Calculated properties

GGA-PBEsol gives Zn2In2Se3S (P4/mmm) (remark: doubtful: the cell and its end members may not have kept one structure) a mixing enthalpy with respect to Pm-3m In4Se3S and Pm-3m Zn4Se3S of 5.347 meV atom⁻¹.